[optB88-vdW//rev-vdW-DF2] CH3CCH* -> CH2CCH* + H* on IrSi(011) with Si termination, in the b < a < c setting (remark: the same calculation in rev-vdW-DF2 missed its lab check): ETS − EIS, with the adsorbed reactant as initial state = 1.01 eV, Ea,app (from the gas-phase reactant) = -0.97 eV
[HISS] O_i defect in amorphous Ga-Zn oxide, cation ratio Ga:Zn = 1:2, at a site where it rests at charge 0 as a peroxide ion, with O bonded to Zn at 1.92 Å, Zn at 2.08 Å, and O bonded to Ga at 1.88 Å, Zn at 2.03 Å (remark: a learned potential made the glass; not checked against measurements, and a related check on crystals missed; a single hole may be bound too weakly; one site in one model; includes a lasting rearrangement of the glass): Ec − ε(-1/-2) = 1.90 eV, ε(-1/-2) − Ev = 1.55 eV
[r²SCAN+rVV10] aniline adsorbed on bare Ge(100), with buckled dimers (p(2×2)), coverage 0.78 per nm², intact (remark: this method missed its lab check): adsorption energy, negative when adsorption is favourable = -1.33 eV
[LAK on r²SCAN geometries] GaAs (F-43m) with Te on 1.56% of the As sites (3.4×10²⁰ cm⁻³), periodic array of neutral dopants, at the undoped r2SCAN lattice, no spin-orbit coupling (remark: not checked against measurements): impurity potential seen by electrons 0.43 eV from EC at a crystal momentum transfer of 0.96 Å⁻¹ (rms matrix element × V_cell) = 32 eV Å³
[r²SCAN+rVV10] one V atom on free-standing monolayer 1T-SnS2 with two S vacancies, one in each face and as close as they can be (remark: this method missed its lab check; a lower state that displaces an atom of the sheet isn't counted): Eb at the lowest-energy site, relative to the free atom (positive = bound) = 5.36 eV, energy relative to bulk V at its deepest site = -0.45 eV, lowest-energy-site energy with respect to an adatom on the pristine monolayer = -0.85 eV
[ωB97M-V//ωB97X-D3(BJ)] gaseous AlMe2(vinyl), name: dimethyl(vinyl)aluminium: C 2p character of the orbital vacated on vertical ionization = 69 %, H 1s character of the orbital vacated on vertical ionization = 14 %, Al 3p character of the orbital vacated on vertical ionization = 9 %, C 2s character of the orbital vacated on vertical ionization = 6 %, √⟨r²⟩ of the orbital emptied upon vertical ionization = 2.0 Å
[PBEsol at r²SCAN's lattice] zircon-type hafnium silicate, substitutional fluorine impurity at the oxygen site adjacent to hydrogen in an interstitial position (F_O–H_i), charge 0, C1 symmetry, local vibrational mode: the 2nd highest of 4, a bend or wag of H across its bond to Si: vibrational wavenumber in the harmonic approximation using a cell with 96 sites and a single k point = 1313 1/cm
[LAK on r²SCAN geometries] amorphous InGaZnO4, O atom (bonded to 2 In and 2 Ga; 2.83 Å from the defect) at an O vacancy holding one H (charge +1; as H on metal; the missing O was bonded to 1 In, 1 Ga and 1 Zn; nearest metals Ga at 1.7 Å, Zn at 2.1 Å, In at 2.3 Å, Zn at 2.8 Å and Zn at 3.0 Å) (remark: such values missed their lab check; a learned potential made the glass): ¹⁷O C_Q = 1.77 MHz
[r²SCAN-D4/SMD//B3LYP-D4] the aqueous cleavage of the In-O bond of In(OH)2(H2O)-OSn(OH)3 (a cluster model of an oxide of In, Ga, Zn or Sn, such as IGZO or ITO) by H2O2 (keeping its O-O bond), 3 further explicit waters, etchant at 1 mol/L, a path on which the metal first binds the new group (remark: this method missed its lab check; the metal has fewer neighbors than in many solids, so may react far more easily than its film; the metal may hold too few waters; ωB97M-V's barriers on metals are below measured ones; forms with a further bridge, which can be much lower, were left out): activation free energy at 25 °C (largest rise from the reactants or any earlier minimum) = 35.1 kJ/mol, per-bond log10 TST rate (rate in s⁻¹) for 1 M etchant at T = 25 °C = 6.6
[optB88-vdW//rev-vdW-DF2] SiHCl* → SiCl* + H* on the Si-terminated CoSi2(111) surface (remark: the same calculation in rev-vdW-DF2 missed its lab check): ETS − EIS, with the adsorbed reactant as initial state = 0.96 eV
[transition-state theory on HSE06-D3(BJ)//r²SCAN+rVV10] OH-terminated amorphous SiO2 (4.1 OH nm⁻²), tetrakis(dimethylamido)hafnium adsorbed on a full inhibitor layer of dichlorodimethylsilane (bound by SiMe2Cl2 + H* → SiC2H6Cl* + HCl; 2.8 per nm²), 1.45 nm² cell, gas at 10 Pa (remark: not checked against measurements; one patch of a glass that a learned potential made; the slab has a lower form; with estimated vibrations): log10 of the equilibrium fractional coverage of the molecular (non-dissociated) precursor state at 250 °C, ignoring its reactions = -8.9
[ωB97M-V//ωB97X-D3(BJ)] the gas-phase dissociation FeH(CO)⁺ → FeH + CO⁺ (remark: not checked against measurements): E_diss at 0 K = 7.69 eV